First-principles data

[RPBE] diffusion of the Si self-interstitial along the coincidence interface of B20 CoSi(001) with Ti(0001), matched at 6:15 surface cells, rotated by 0°, Ti strained by 3.4% and -0.5% (remark: the same calculation in r2SCAN missed its lab check; an idealized interface; metastable, as the host can rebuild around the defect; not relaxed in its magnetic state; may depend on the cell's width; the defect's lowest form includes an antisite, and might come apart; the interface was relaxed in a higher electronic state): excess migration barrier over bulk for the easiest direction = 1.77 eV, migration barrier in the easiest direction minus the bulk's, plus the segregation energy = -3.46 eV
[r2SCAN] diffusion of the pair of substitutional Cu and a vacancy on Ta sites along the (10-12) twin boundary in WC-type TaN (remark: not checked against measurements; the defect probably lies lower away from the boundary; not relaxed in its magnetic state): excess migration barrier over bulk for the easiest direction = 0.60 eV, migration barrier in the easiest direction minus the bulk's, plus the segregation energy = -0.80 eV
[RPBE] diffusion of the interstitial C along the coincidence interface of Si-terminated CoSi2(111) with N-terminated WC-type TaN(0001), 7:12 supercell match, relative rotation 10.9°, with the strain (-2.2% and -2.2%) applied to TaN (remark: the same calculation in r2SCAN missed its lab check; an idealized interface; the defect's lowest form includes an antisite, and might come apart; some host atoms leave their sites in the lowest form; a lower structure may exist; the clean interface may be only metastable): excess migration barrier over bulk for the easiest direction = 1.74 eV, migration barrier in the easiest direction minus the bulk's, plus the segregation energy = -0.72 eV
[r2SCAN] diffusion of the pair of substitutional S and a vacancy on Ru sites along the coincidence interface of RuAl(110) with Si-terminated 3C-SiC(111), matched at 13:20 surface cells, rotated by 16.1°, SiC strained by 0.8% and -1.3% (remark: this method missed its lab check; an idealized interface; the defect's lowest form includes an antisite, and might come apart; a path might leave an antisite behind): excess migration barrier over bulk for the easiest direction = 1.63 eV, migration barrier in the easiest direction minus the bulk's, plus the segregation energy = 0.24 eV